Relaxed structures from a DFT study of these cases:
- an O vacancy with added F near the interface of Al2O3 on In0.5Ga0.5As(110)
- an O vacancy near the interface of Al2O3 on In0.5Ga0.5As(110)

They can include metastable forms and reference structures, such as a clean host or a free molecule. Learned potentials proposed many of the starting structures, and made any amorphous part.

A periodic cell (Al60As54FGa30H4In24O89, charge -1), relaxed in r2SCAN:
262
Lattice="11.849 0 0 0 12.4576 0 0.4713 -0.3127 30.4117" pbc="T T T"
As 1.662 4.117 0.14
As 1.641 8.228 0.174
As 7.368 8.263 0.161
As 1.657 12.428 0.31
As 7.83 4.163 0.421
Ga 3.099 6.181 0.476
Ga 9.086 1.911 0.606
Ga 8.912 6.463 0.649
Ga 8.938 10.045 0.697
Ga 2.766 10.287 0.793
As 7.737 12.292 0.789
Ga 2.77 2.088 0.859
H 8.538 12.314 2.074
In 0.224 4.12 2.343
In 0.277 8.217 2.416
In 6.065 8.202 2.448
In 6.123 4.161 2.476
In 0.17 12.347 2.478
As 10.485 2.021 2.605
As 4.463 2.112 2.616
As 4.437 6.156 2.567
As 10.443 6.195 2.55
As 4.411 10.244 2.606
As 10.442 10.235 2.616
In 5.844 12.389 2.679
Ga 8.998 1.993 4.626
As 1.681 4.098 4.567
As 7.66 4.082 4.602
Ga 3.117 6.133 4.64
Ga 9.031 6.164 4.621
As 1.733 8.199 4.601
As 7.625 8.216 4.575
Ga 8.986 10.29 4.627
As 1.72 12.376 4.614
Ga 3.053 2.033 4.679
Ga 3.064 10.285 4.69
As 7.594 12.377 4.656
In 11.944 8.212 6.648
As 4.418 1.996 6.742
As 10.346 1.977 6.701
In 6.043 4.056 6.687
In 11.941 4.061 6.661
As 4.442 6.125 6.708
As 10.346 6.138 6.711
In 6.038 8.203 6.681
As 4.441 10.285 6.734
As 10.35 10.296 6.673
In 0.108 12.37 6.685
In 6.021 12.378 6.761
Ga 3.041 6.127 8.748
As 1.677 8.203 8.735
Ga 8.974 10.286 8.728
Ga 3.028 1.986 8.811
Ga 8.982 1.968 8.787
As 7.61 4.034 8.785
As 1.662 4.058 8.768
Ga 8.969 6.115 8.789
As 7.617 8.202 8.774
Ga 3.053 10.277 8.793
As 1.682 12.356 8.78
As 7.606 12.357 8.832
As 4.426 6.114 10.782
In 11.897 8.172 10.796
As 10.332 10.277 10.762
In 5.986 -0.097 10.919
In 11.935 -0.1 10.869
As 4.376 1.957 10.891
As 10.317 1.966 10.87
In 5.989 4.016 10.861
In 11.934 4.025 10.882
As 10.303 6.09 10.874
In 6.012 8.193 10.866
As 4.407 10.262 10.858
Ga 3.07 6.092 12.829
As 1.646 8.132 12.849
Ga 8.912 10.318 12.773
As 1.744 4.012 12.926
Ga 8.879 6.095 12.929
Ga 3.009 10.2 12.913
As 1.686 12.3 12.948
As 7.539 -0.078 13.018
Ga 3.082 1.907 13.031
Ga 8.924 1.978 12.953
As 7.517 4.03 12.989
As 7.563 8.198 12.974
In 11.755 8.176 14.81
As 10.216 10.243 14.795
As 10.466 2.036 14.905
As 4.32 6.079 14.941
In 11.805 12.288 14.932
In 12.038 4.091 15.019
As 10.281 6.045 14.96
As 4.299 10.163 15.006
As 4.473 1.809 15.145
In 5.914 3.976 15.103
In 5.961 8.131 15.104
In 6.174 12.079 15.328
Ga 8.16 10.307 16.18
Ga 2.545 6.35 16.647
Ga 2.631 9.933 16.779
Ga 2.825 1.961 16.989
As 7.864 3.922 16.955
As 1.618 12.254 16.979
Ga 8.982 6.075 17.078
As 0.995 8.155 17.103
As 8.101 0.209 17.226
Ga 9.604 2.114 17.213
As 1.494 4.176 17.311
As 7.535 8.043 17.251
O 3.556 6.718 18.23
H 3.433 9.504 18.216
H 7.201 3.821 18.314
O 10.844 2.864 18.476
F 10.561 9.95 18.513
O 3.433 1.511 18.886
O 9.975 5.601 18.899
O 10.487 0.439 19.148
O 5 4.17 19.093
Al 11.359 4.499 19.151
Al 2.194 0.171 19.313
Al 3.83 5.425 19.374
Al 3.892 8.069 19.353
Al 11.168 11.388 19.373
Al 7.906 11.842 19.448
O 5.295 9.207 19.578
Al 7.11 8.64 19.669
O 8.137 10.132 19.701
O 0.983 11.185 19.728
O 6.098 11.892 19.75
Al 11.188 1.838 19.966
Al 4.032 2.786 19.966
O 8.787 7.832 19.951
Al 9.754 9.269 20.009
O 2.828 4.189 20.218
O 1.14 1.38 20.266
Al 9.001 6.162 20.273
O 2.31 8.399 20.332
O 3.307 11.344 20.287
Al 6.251 4.136 20.362
O 0.717 5.709 20.416
O 4.551 6.702 20.397
Al 4.962 10.739 20.397
O 5.894 2.426 20.481
O 7.36 5.494 20.502
Al 2.024 10.138 20.612
Al 6.285 0.802 20.804
O 10.981 3.619 20.751
O 10.405 10.74 20.849
O 8.036 0.648 20.855
Al 0.838 7.403 20.918
O 11.251 8.438 20.87
O 6.721 8.031 21.392
Al 1.702 4.647 21.502
Al 5.894 6.46 21.545
O 3.56 2.173 21.644
O 10.696 1.212 21.691
Al 1.876 1.801 21.801
O 5.418 4.643 21.852
O 9.84 5.967 21.876
O 5.277 0.423 22.108
Al 9 1.371 22.119
Al 11.294 9.955 22.133
O 5.083 10.274 22.134
Al 10.219 4.224 22.23
O 1.284 9.993 22.215
O 8.761 3.14 22.548
O 1.185 3.229 22.524
O 7.882 10.354 22.524
Al 6.55 9.294 22.602
O 2.664 5.474 22.722
O 0.633 7.071 22.74
O 1.436 0.523 22.967
Al 4.816 2.011 22.976
Al 10.681 7.203 22.98
Al 11.478 0.45 23.068
O 5.186 6.683 23.143
Al 4.37 5.088 23.324
O 10.531 8.912 23.348
Al 4.828 11.638 23.318
O 11.123 11.279 23.421
O 8.931 0.475 23.652
O 11.152 4.389 23.71
O 6.482 2.04 23.839
Al 2.013 9.693 23.794
Al 2.005 6.637 23.936
O 2.917 8.209 23.899
Al 8.024 11.356 23.896
Al 7.659 3.357 24.049
O 4.301 3.457 24.017
O 4.102 0.784 24.148
O 6.117 8.773 24.235
O 3.254 10.925 24.179
Al 0.489 3.013 24.292
O 6.332 11.771 24.252
O 11.204 1.587 24.372
Al 4.564 7.689 24.438
Al 2.371 0.572 24.497
O 6.944 4.788 24.61
O 10.148 6.698 24.598
Al 10.771 10.102 24.723
O 3.654 6.042 24.922
O 2.086 2.254 24.963
O 0.762 9.74 25.007
O 8.948 10.405 25.065
Al 6.159 0.814 25.22
Al 9.516 1.312 25.191
Al 11.263 5.354 25.244
O 8.867 2.976 25.308
O 0.946 6.409 25.407
Al 3.729 2.804 25.55
O 12.121 3.862 25.852
Al 6.575 8.53 25.936
O 7.796 0.603 25.975
Al 3.343 11.026 26.021
O 2.1 -0.172 26.069
O 7.556 7.029 26.058
Al 9.31 7.041 26.133
O 4.858 8.158 26.193
O 5.077 1.823 26.308
Al 6.888 5.329 26.253
O 4.944 11.373 26.37
O 10.83 10.315 26.515
O 3.035 3.996 26.729
Al 3.832 5.62 26.651
O 10.13 1.459 26.848
O 10.245 5.671 26.758
Al 9.006 10.111 26.847
O 2.566 9.714 26.908
Al 0.719 9.946 26.855
O 7.174 9.812 26.986
Al 9.032 3.071 27.123
O 5.424 5.412 27.078
Al 1.361 3.68 27.236
Al 1.228 6.815 27.154
O 9.477 8.361 27.287
O 7.785 4.335 27.447
O 2.943 6.957 27.463
O 12.196 8.263 27.621
Al 3.789 8.565 27.584
Al 7.957 0.386 27.733
Al 1.809 0.356 27.835
O 0.979 1.997 27.818
Al 5.788 10.726 27.751
O 0.785 5.27 27.96
O 0.571 11.484 28.004
O 9.091 11.507 28.001
Al 5.013 1.24 28.062
Al 11.117 1.875 28.225
O 6.323 -0.096 28.292
O 3.439 0.613 28.264
O 8.096 2.032 28.281
O 10.436 3.523 28.312
Al 10.895 5.219 28.344
Al 10.692 8.25 28.62
O 4.791 9.564 28.581
Al 6.993 3.367 28.821
Al 10.762 11.488 28.753
O 5.476 2.612 28.99
O 10.539 6.604 29.361
O 10.725 0.722 29.483
O 10.598 9.82 29.477
H 4.642 5.878 29.741

A periodic cell (Al60As54FGa30H4In24O89, charge +1), relaxed in HSE06:
262
Lattice="11.849 0 0 0 12.4576 0 0.4713 -0.3127 30.4117" pbc="T T T"
As 1.603 4.115 0.17
As 1.584 8.216 0.204
As 7.343 8.264 0.16
As 1.599 12.42 0.325
As 7.809 4.157 0.437
Ga 3.048 6.174 0.498
Ga 9.062 1.921 0.627
Ga 8.892 6.468 0.651
Ga 8.924 10.04 0.701
Ga 2.693 10.281 0.844
As 7.731 12.291 0.815
Ga 2.704 2.08 0.894
H 8.543 12.304 2.097
In 0.173 4.114 2.366
In 0.232 8.206 2.443
In 6.031 8.19 2.438
In 6.079 4.149 2.471
In 0.119 12.34 2.489
As 10.449 2.014 2.636
As 4.427 2.098 2.627
As 4.405 6.148 2.581
As 10.404 6.188 2.57
As 4.379 10.231 2.622
As 10.407 10.225 2.643
In 5.806 12.377 2.66
Ga 8.942 1.981 4.632
As 1.643 4.084 4.578
As 7.603 4.069 4.607
Ga 3.076 6.121 4.65
Ga 8.975 6.151 4.622
As 1.691 8.187 4.621
As 7.572 8.204 4.58
Ga 8.932 10.278 4.642
As 1.677 12.362 4.617
Ga 3.012 2.018 4.683
Ga 3.022 10.273 4.695
As 7.541 12.364 4.652
In 11.893 4.045 6.649
In 11.89 8.197 6.645
As 10.304 1.963 6.709
In 5.992 4.043 6.68
As 4.394 6.109 6.732
As 10.305 6.12 6.712
In 5.983 8.185 6.667
As 4.398 10.268 6.744
As 10.302 10.279 6.702
In 5.971 12.36 6.744
In 11.902 12.352 6.664
As 4.377 1.98 6.754
As 1.61 8.183 8.747
Ga 2.97 1.968 8.799
Ga 8.931 1.955 8.775
As 1.599 4.035 8.771
As 7.564 4.024 8.781
Ga 2.979 6.107 8.757
Ga 8.927 6.105 8.774
As 7.567 8.181 8.763
Ga 2.987 10.252 8.776
Ga 8.919 10.266 8.753
As 1.623 12.334 8.766
As 7.559 12.343 8.818
In 5.938 4.003 10.83
As 4.366 6.09 10.806
In 5.961 8.158 10.826
In 11.856 8.173 10.813
As 4.381 10.236 10.828
As 10.252 10.25 10.838
In 11.862 12.32 10.821
As 4.333 1.944 10.884
As 10.261 1.938 10.877
In 11.859 4.011 10.856
As 10.261 6.086 10.876
In 5.928 12.34 10.864
Ga 2.999 6.089 12.842
Ga 8.793 10.271 12.836
Ga 8.852 1.923 12.924
As 1.643 4.016 12.923
Ga 8.833 6.048 12.909
As 1.634 8.167 12.867
Ga 3.058 10.209 12.899
As 1.676 12.274 12.87
As 7.432 -0.115 13.004
Ga 2.982 1.932 12.966
As 7.446 3.984 12.977
As 7.489 8.138 12.961
In 11.764 8.15 14.822
In 11.793 12.276 14.78
As 10.377 1.957 14.903
As 10.27 6.03 14.926
As 10.188 10.222 14.854
In 11.944 4.022 15.01
As 4.228 6.053 14.984
In 5.88 8.083 15.047
As 4.394 10.235 15.012
In 5.835 3.975 15.078
As 4.248 1.891 15.16
In 6.031 -0.088 15.27
Ga 2.499 6.31 16.744
Ga 8.523 10.288 16.658
Ga 2.728 9.856 16.777
As 7.774 3.853 16.902
Ga 8.955 6.013 16.999
As 1.535 12.131 16.963
Ga 9.34 1.831 17.116
Ga 2.68 2.002 17.095
As 1.014 8.165 17.109
As 7.49 8.034 17.178
As 7.641 -0.011 17.389
As 1.322 4.133 17.35
H 7.059 3.847 18.226
H 3.536 9.507 18.182
O 3.55 6.661 18.289
O 10.525 2.63 18.444
F 10.664 9.973 18.397
Al 11.598 11.486 18.579
O 9.883 5.501 18.789
O 3.445 1.496 18.87
Al 11.099 4.232 18.962
O 10.56 0.244 19.077
O 5.05 4.139 19.136
Al 2.268 0.151 19.375
Al 3.883 5.392 19.444
Al 3.945 8.017 19.401
Al 7.178 8.577 19.636
O 5.337 9.144 19.579
O 8.221 10.002 19.566
O 0.987 11.184 19.761
Al 11.136 1.658 19.933
O 8.911 7.772 19.855
Al 9.888 9.241 19.889
Al 4.09 2.752 19.98
O 6.402 11.626 20.103
O 1.153 1.364 20.229
O 2.869 4.151 20.216
O 3.37 11.329 20.244
Al 9.062 6.122 20.252
O 6 2.358 20.427
Al 6.306 4.091 20.404
O 4.653 6.67 20.407
O 2.422 8.439 20.352
Al 5.018 10.671 20.424
O 7.412 5.471 20.509
O 0.879 5.83 20.496
Al 2.054 10.148 20.619
O 10.937 3.606 20.656
O 11.425 8.609 20.725
Al 6.423 0.731 20.805
Al 8.291 11.245 20.801
Al 0.933 7.481 20.967
O 10.054 10.678 20.976
O 8.154 0.599 21.109
O 6.833 8.041 21.395
Al 1.763 4.7 21.493
O 3.59 2.159 21.632
Al 5.992 6.439 21.56
O 10.73 1.221 21.692
Al 1.882 1.849 21.765
O 9.925 5.993 21.844
O 5.488 4.617 21.88
Al 11.282 10.006 22.047
O 5.313 0.449 22.088
Al 10.307 4.252 22.2
O 1.307 10.025 22.206
O 5.048 10.226 22.169
Al 9.086 1.476 22.261
O 7.791 10.555 22.419
O 1.187 3.272 22.476
O 8.823 3.212 22.611
Al 6.539 9.302 22.594
O 2.717 5.487 22.749
O 0.674 7.168 22.777
O 1.471 0.569 22.944
Al 4.863 2.011 22.979
Al 10.733 7.2 23.023
Al 11.529 0.466 23.074
O 5.248 6.696 23.129
Al 4.421 5.102 23.349
O 10.529 8.921 23.251
Al 4.826 11.663 23.289
O 11.156 11.292 23.379
O 9.01 0.489 23.724
O 11.213 4.445 23.696
Al 2.036 9.705 23.782
O 6.518 2.032 23.865
Al 2.052 6.667 23.944
O 2.972 8.234 23.887
O 4.339 3.462 24.009
Al 8.023 11.439 23.973
O 4.14 0.792 24.145
Al 7.663 3.371 24.109
O 6.225 8.773 24.219
O 3.256 10.966 24.168
O 6.326 11.762 24.23
Al 0.532 3.053 24.277
O 11.234 1.632 24.351
Al 4.612 7.703 24.422
Al 2.401 0.605 24.477
O 10.185 6.73 24.624
O 6.933 4.795 24.658
Al 10.793 10.083 24.651
O 2.12 2.29 24.93
O 3.718 6.069 24.923
O 0.769 9.723 24.971
O 8.938 10.342 24.985
Al 9.571 1.349 25.233
Al 6.108 0.775 25.258
O 8.881 2.987 25.349
Al 11.305 5.378 25.26
O 0.99 6.426 25.41
Al 3.749 2.84 25.547
O 12.149 3.88 25.845
Al 6.626 8.539 25.937
O 2.106 -0.129 26.047
O 7.792 0.555 25.963
Al 3.366 11.089 26.012
O 7.59 7.037 26.08
O 4.896 8.21 26.147
Al 9.34 7.057 26.16
O 5.062 1.842 26.32
Al 6.899 5.349 26.298
O 4.976 11.475 26.337
O 10.833 10.339 26.425
O 3.051 4.031 26.72
Al 3.855 5.654 26.66
O 10.275 5.684 26.764
Al 0.716 9.977 26.812
Al 9.041 10.133 26.807
O 10.156 1.484 26.877
O 2.582 9.763 26.864
O 7.202 9.852 26.95
O 5.438 5.47 27.119
Al 9.046 3.096 27.161
Al 1.379 3.708 27.237
Al 1.249 6.852 27.157
O 9.504 8.394 27.288
O 2.966 7.008 27.441
O 7.789 4.345 27.479
Al 3.808 8.611 27.525
O 12.21 8.303 27.608
Al 7.97 0.388 27.727
Al 5.811 10.762 27.709
Al 1.806 0.372 27.82
O 0.996 2.023 27.821
O 0.809 5.301 27.955
O 0.553 11.507 27.972
O 9.125 11.519 27.977
Al 5.003 1.236 28.07
O 6.337 -0.083 28.294
O 3.437 0.58 28.27
Al 11.139 1.904 28.257
O 8.101 2.033 28.275
O 10.454 3.551 28.333
Al 10.923 5.245 28.355
O 4.809 9.601 28.51
Al 10.716 8.278 28.627
Al 6.988 3.355 28.832
Al 10.77 11.517 28.781
O 5.473 2.606 28.991
O 10.545 6.629 29.359
O 10.724 0.748 29.504
O 10.601 9.844 29.488
H 4.59 5.869 29.758

A periodic cell (Al60As54FGa30H4In24O89, charge +1), relaxed in HSE06:
262
Lattice="11.849 0 0 0 12.4576 0 0.4713 -0.3127 30.4117" pbc="T T T"
As 1.624 4.133 0.154
As 1.601 8.238 0.192
As 7.347 8.271 0.167
As 1.615 12.448 0.317
As 7.81 4.157 0.437
Ga 3.068 6.196 0.49
Ga 9.062 1.923 0.644
Ga 8.89 6.472 0.659
Ga 8.929 10.04 0.713
Ga 2.704 10.303 0.84
As 7.734 12.293 0.817
Ga 2.729 2.105 0.892
H 8.549 12.304 2.097
In 0.192 4.13 2.357
In 0.25 8.221 2.437
In 6.039 8.208 2.448
In 6.092 4.164 2.483
In 0.138 12.359 2.49
As 10.467 2.031 2.635
As 4.442 2.114 2.63
As 4.418 6.163 2.576
As 10.419 6.202 2.562
As 10.427 10.241 2.639
As 4.388 10.251 2.62
In 5.821 12.392 2.674
Ga 8.965 2 4.639
As 1.66 4.102 4.572
As 7.627 4.088 4.608
Ga 3.094 6.138 4.648
Ga 8.998 6.17 4.623
As 1.71 8.204 4.615
As 7.594 8.225 4.578
Ga 8.957 10.297 4.643
As 1.694 12.38 4.621
Ga 3.029 2.036 4.688
Ga 3.039 10.292 4.7
As 7.564 12.383 4.656
In 11.917 8.218 6.648
As 10.33 1.983 6.711
In 6.019 4.063 6.686
In 11.918 4.067 6.652
As 4.422 6.129 6.723
As 10.33 6.143 6.708
In 6.01 8.207 6.672
As 4.424 10.29 6.743
As 10.33 10.301 6.697
In 11.93 12.373 6.683
As 4.403 2 6.751
In 5.998 12.381 6.753
As 1.647 8.209 8.74
As 7.59 -0.091 8.823
Ga 3.002 1.989 8.8
Ga 8.964 1.977 8.784
As 7.596 4.047 8.782
As 1.632 4.058 8.766
Ga 3.01 6.13 8.751
Ga 8.957 6.13 8.776
As 7.597 8.207 8.764
Ga 3.021 10.28 8.782
Ga 8.953 10.291 8.751
As 1.652 12.358 8.785
In 5.97 4.026 10.832
As 4.401 6.115 10.795
In 5.989 8.187 10.828
In 11.902 8.204 10.811
As 4.408 10.267 10.838
As 10.299 10.28 10.822
In 5.962 -0.09 10.876
In 11.915 -0.109 10.867
As 4.362 1.967 10.882
As 10.305 1.96 10.879
In 11.903 4.034 10.862
As 10.313 6.115 10.863
Ga 3.039 6.116 12.833
Ga 8.836 10.304 12.81
Ga 8.902 1.948 12.929
As 1.691 4.038 12.925
Ga 8.886 6.08 12.893
As 1.677 8.197 12.865
As 7.541 8.168 12.944
Ga 3.087 10.256 12.917
As 1.686 12.306 12.948
As 7.479 -0.087 13.005
Ga 3.031 1.947 12.979
As 7.512 4.019 12.954
In 11.792 8.17 14.81
As 10.226 10.245 14.821
As 10.421 1.981 14.912
As 10.31 6.045 14.92
In 11.84 12.29 14.933
In 5.917 4.035 15.049
In 11.995 4.039 15.017
As 4.279 6.09 14.965
In 5.925 8.118 15.02
As 4.448 10.263 15.018
As 4.366 1.954 15.127
In 6.082 -0.063 15.277
Ga 8.577 10.318 16.608
Ga 2.516 6.33 16.698
Ga 2.749 9.943 16.769
As 7.817 3.884 16.917
Ga 2.781 1.943 17.034
Ga 8.995 6.039 16.992
As 1.633 12.208 17
Ga 9.428 1.887 17.143
As 1.054 8.211 17.084
As 7.525 8.07 17.165
As 1.421 4.137 17.323
As 7.722 0.011 17.396
H 7.063 3.906 18.222
H 3.515 9.479 18.198
O 3.55 6.655 18.266
O 10.652 2.735 18.412
F 10.575 9.937 18.462
O 9.938 5.525 18.802
O 3.425 1.481 18.903
Al 11.23 4.332 18.983
O 10.444 0.41 19.122
O 5.02 4.117 19.131
Al 2.165 0.16 19.333
Al 3.86 5.378 19.413
Al 3.908 8.01 19.369
Al 11.107 11.375 19.374
Al 7.116 8.516 19.631
O 5.314 9.121 19.581
O 8.2 9.923 19.675
O 0.899 11.185 19.836
Al 11.133 1.797 19.95
O 8.826 7.676 19.856
Al 9.816 9.091 19.892
Al 4.045 2.744 19.985
O 6.368 11.605 20.109
O 2.842 4.155 20.22
O 3.316 11.293 20.223
O 1.112 1.38 20.254
Al 9.039 6.036 20.25
O 2.361 8.397 20.332
O 5.965 2.346 20.438
Al 6.266 4.069 20.401
O 4.621 6.658 20.394
Al 4.965 10.647 20.408
O 7.388 5.42 20.514
O 0.791 5.76 20.474
Al 2.023 10.117 20.599
O 10.921 3.606 20.671
O 11.353 8.538 20.736
Al 6.362 0.727 20.804
O 10.178 10.718 20.824
Al 8.134 11.246 20.782
Al 0.892 7.423 20.945
O 8.095 0.572 21.137
O 6.796 8.005 21.402
Al 1.73 4.668 21.496
Al 5.946 6.413 21.56
O 10.706 1.224 21.711
O 3.561 2.173 21.658
Al 1.862 1.828 21.784
O 5.447 4.602 21.877
O 9.89 5.955 21.857
O 5.246 0.423 22.073
Al 11.298 9.953 22.051
Al 10.277 4.222 22.225
O 1.292 9.968 22.2
O 5.038 10.206 22.153
Al 9.055 1.453 22.265
O 7.818 10.519 22.408
O 1.155 3.25 22.494
O 8.793 3.184 22.621
Al 6.525 9.279 22.588
O 2.681 5.472 22.741
O 0.638 7.128 22.758
O 1.446 0.544 22.96
Al 4.836 1.993 22.991
Al 10.698 7.166 23.018
Al 11.5 0.452 23.086
O 5.214 6.671 23.133
O 10.481 8.898 23.219
Al 4.385 5.08 23.345
O 11.114 11.262 23.331
Al 4.793 11.634 23.275
O 9.002 0.463 23.729
O 11.18 4.42 23.718
Al 2.025 9.683 23.785
O 6.487 1.992 23.864
Al 2.022 6.645 23.943
O 2.945 8.207 23.881
O 4.32 3.448 24.023
Al 8.007 11.424 23.975
Al 7.624 3.334 24.12
O 4.121 0.764 24.159
O 6.206 8.753 24.211
O 3.251 10.931 24.168
O 6.306 11.728 24.189
Al 0.508 3.034 24.299
O 11.22 1.602 24.38
Al 4.585 7.681 24.421
Al 2.377 0.604 24.49
O 10.168 6.724 24.629
Al 10.76 10.064 24.634
O 6.916 4.771 24.662
O 2.106 2.284 24.939
O 3.681 6.049 24.921
O 0.734 9.706 24.947
O 8.914 10.31 24.972
Al 9.545 1.324 25.243
Al 6.044 0.702 25.278
Al 11.283 5.363 25.273
O 8.849 2.956 25.356
O 0.961 6.417 25.409
Al 3.734 2.836 25.565
O 12.133 3.868 25.863
Al 6.605 8.523 25.93
O 2.082 -0.148 26.046
O 7.76 0.504 25.956
Al 3.364 11.094 26.013
O 7.57 7.024 26.079
O 4.872 8.2 26.139
Al 9.319 7.047 26.164
O 5.045 1.837 26.328
Al 6.879 5.334 26.297
O 4.986 11.51 26.303
O 10.812 10.342 26.401
O 3.03 4.022 26.735
Al 3.828 5.645 26.661
O 10.247 5.67 26.767
O 2.565 9.759 26.838
Al 0.694 9.976 26.797
Al 9.024 10.124 26.802
O 10.123 1.459 26.887
O 7.182 9.845 26.935
O 5.415 5.467 27.108
Al 9.021 3.084 27.165
Al 1.224 6.847 27.156
Al 1.361 3.7 27.263
O 9.489 8.39 27.284
O 2.942 7.003 27.434
O 7.767 4.336 27.484
Al 3.781 8.605 27.515
O 12.19 8.304 27.595
Al 7.958 0.375 27.724
Al 5.802 10.768 27.691
Al 1.789 0.351 27.838
O 0.979 2.005 27.826
O 0.784 5.3 27.958
O 0.533 11.488 27.97
O 9.109 11.502 27.977
Al 4.991 1.233 28.077
O 3.434 0.546 28.242
O 6.323 -0.089 28.294
Al 11.12 1.888 28.257
O 8.072 2.022 28.27
O 10.437 3.537 28.327
Al 10.899 5.236 28.359
O 4.781 9.619 28.475
Al 10.7 8.274 28.627
Al 6.971 3.347 28.845
Al 10.753 11.508 28.789
O 5.453 2.599 29.006
O 10.533 6.628 29.354
O 10.715 0.735 29.505
O 10.594 9.836 29.487
H 4.608 5.892 29.746
